Crystal, Space group, Theory, Mean longitudinal optical phonon energy [meV]
WMo₂Se₄S₂, P3m1, r2SCAN+rVV10 and r2SCAN, 37